Computed values

With DFT (r2SCAN), we obtain for ZnPbSb2 in No. 122 a volume per atom of 33.0 Å^3/atom.